According to DFT-r2SCAN, Zn15Hf16RuO48 (space group P1) has a magnetization M of 0.00 μB/atom. According to DFT-HSE06, Ca$_{8}$Ti$_{7}$SiO$_{24}$ (space group I4/m, No. 87) has a magnetization M of 0.00 μB/atom. According to DFT-r2SCAN, PbHf$_{24}$Si$_{7}$O$_{64}$ (space group P$\bar{4}$2m, No. 111) has a magnetization M of 0.00 μB/atom. According to r²SCAN+rVV10, PbUF$_{6}$ (space group Fm$\bar{3}$m, No. 225) (remark: the magnetic order is undecided) has a magnetization M of 0.25 μB/atom. According to r²SCAN+rVV10, Bi$_{3}$AsTe$_{3}$ (space group P2$_{1}$/m, No. 11) has a magnetization M of 0.00 μB/atom. According to DFT-r2SCAN, AlPO$_{4}$ (space group P2$_{1}$, No. 4) has a magnetization M of 0.00 μB/atom. At the DFT-r2SCAN level, Zr$_{2}$Co$_{2}$In (space group P4/mbm, No. 127) shows a magnetization M of 0.00 μB/atom. At the r²SCANh level, WAl$_{31}$Bi$_{16}$P$_{16}$ (space group C2, No. 5) (remark: the magnetic order is undecided) shows a magnetization M of 0.02 μB/atom. At the DFT-r2SCAN level, Sc$_{2}$PtSi (space group Fm$\bar{3}$m, No. 225) shows a magnetization M of 0.00 μB/atom. At the r²SCAN+rVV10 level, Sc$_{3}$P$_{2}$ (space group Pnma, No. 62) shows a magnetization M of 0.00 μB/atom. At the DFT-r2SCAN level, Ti$_{4}$CN (space group P2$_{1}$/c, No. 14) shows a magnetization M of 0.00 μB/atom. According to r²SCAN+rVV10, Zn$_{4}$Te$_{3}$Se (space group Pmm2, No. 25) has a magnetization M of 0.00 μB/atom.